DFT results

According to GGA-PBEsol, YSc2InN4 (P4mm) (+2.25% biaxial strain in the (001) plane) has an energy relative to the unstrained cell of 12.47 meV/atom and a mean in-plane stress, positive in tension of 7.077 GPa.

At the DFT-LDA level, tin bismuth sulfide (SnBi<sub>4</sub>S<sub>7</sub>) (P-3m1, No. 164) (+2.4% uniaxial strain along [11-20], other dimensions held) shows an energy relative to the unstrained cell of 4.509 meV/atom and a uniaxial stress, positive in tension of 2.443 GPa.